DFT results

ScIrCoGe (space group F$\bar{4}$3m) by r²SCAN -> enthalpy of formation -0.61 eV atom⁻¹
HfPdAgAl (space group P$\bar{4}$2m) by HSE (remark: doubtful: it includes the strain energy of another functional's geometry) -> total energy with respect to the F$\bar{4}$3m-ordered phase 4.041 meV atom⁻¹
BaCoC2O6 (space group R-3m), spins ferromagnetic by r²SCAN+rVV10 (remark: doubtful: it includes the strain energy of another functional's geometry) -> enthalpy of formation -1.91 eV atom⁻¹
ordered Ba$_{2}$GeN$_{2}$BrI$_{0.5}$Cl$_{0.5}$ (space group P1) by MACE-MPA-0 (machine-learned potential) -> bulk elastic modulus 35 GPa
Cr$_{5}$Fe$_{3}$ (space group Cmmm) by GGA-PBEsol -> bulk elastic modulus 255 GPa
ordered Ba$_{1.5}$Sr$_{1.5}$Sn$_{0.5}$Ge$_{1.5}$Pb (space group C2) by r²SCAN+SOC -> volume per atom 34.8 Å³ per atom
Hg1 Li2 S1 Se3 Sn1 (space group Cm) by GGA-PBEsol -> density 5.004 g/cm3, lattice parameter a 8.232 Å, b lattice parameter 8.327 Å, unit-cell parameter c 7.127 Å, conventional unit-cell parameter β 125.1 °, average Li-site bond length (4 nearest neighbors) 2.492 Å
rutile tungsten(IV) oxide, (100) biaxial strain, ε$_{∥}$ = +1%, ε$_{⊥}$ = 0 by OFR2 -> near-Fermi-level density of states (DOS, window half-width ≈ 0.2 eV) 0.313 states/eV per atom, strain energy 4.273 meV atom⁻¹, average in-plane stress (σ$_{xx}$ + σ$_{yy}$)/2 (tensile > 0) 6.359 GPa
AmBr$_{2}$ (americium(II) bromide) (space group P2$_{1}$/c) by GGA-PBEsol -> bulk elastic modulus 20 GPa
CaCuAsF (space group P4/nmm), +0.5% uniaxial strain parallel to [100] by HSE -> near-Fermi-level density of states (DOS, window half-width ≈ 0.2 eV) 0.180 states/eV per atom, strain energy 0.108 meV atom⁻¹, uniaxial normal stress (compression negative) 0.282 GPa
AgFe$_{4}$MnSe$_{8}$ (space group F$\bar{4}$3m) by GGA-PBEsol (remark: not the ground state) -> volume per atom 18.1 Å³ per atom
VMoP2 (space group P-6m2) by LDA -> near-Fermi-level density of states (DOS, window half-width ≈ 0.4 eV) 0.545 states/eV per atom
MgCdTe2 (space group P-3m1) by r²SCAN -> near-Fermi-level density of states (DOS, window half-width ≈ 0.4 eV) 0.121 states/eV per atom, VRH shear modulus G 12.41 GPa, aggregate Young's modulus Y (VRH) 34.48 GPa, second-order elastic constant C$_{11}$ 76.61 GPa, second-order elastic constant C$_{12}$ 41.71 GPa, second-order elastic constant C$_{13}$ 33.50 GPa
LuFeSi (space group Pnma) by MS2 (remark: doubtful: it includes the strain energy of another functional's geometry) -> enthalpy of formation -0.46 eV atom⁻¹
GaSF (space group P3m1), at a pressure of 1 GPa by GW (G0W0 from r²SCAN) -> calculated lowest direct bandgap 5.470 eV
Ta$_{4}$CrW$_{3}$N$_{4}$ (space group I4mm), (001) plane strained biaxially by +1.5% by GGA-PBEsol -> volume per atom 12.2 Å³ per atom
Hf$_{2}$TlC (space group P6$_{3}$/mmc), -1.5% uniaxial strain parallel to [0001] by HSE -> calculated E$_{gap}$ 0.00 eV
Ag3Co3Al (space group R3m), no spin by r²SCAN -> near-Fermi-level density of states (DOS, window half-width ≈ 0.2 eV) 1.231 states/eV per atom, total energy with respect to the ferromagnetically initialised solution 463.1 meV per Co atom
Ba2SrMgTe4 (space group P2/m) by r²SCAN -> average Mg-site bond length (6 nearest neighbors) 3.168 Å
SrSnHf$_{2}$O$_{6}$ (space group R3) by LDA+U -> calculated lowest direct bandgap 3.018 eV
Si$_{3}$Ge$_{4}$ (space group C2/m) by GFN1-xTB (tight binding) -> volume per atom 23.3 Å³ per atom
Fe$_{3}$Ni$_{5}$ (space group R$\bar{3}$m) by GGA-PBEsol -> lattice parameter a 2.468 Å, unit-cell parameter c 48.57 Å, density 8.966 g/cm3, mean nearest-neighbor separation 2.464 Å, minimum first-shell distance around Ni 2.462 Å, maximum distance from Ni to its first-shell neighbors 2.487 Å
ordered Cd$_{0.4}$Zn$_{0.6}$Se (space group I$\bar{4}$m2) by Stillinger-Weber (force field) -> volume per atom 24.6 Å³ per atom
Li2BeSnSe4 (space group I-4) by LDA -> harmonic mean of the directional hole effective masses 0.465 m_e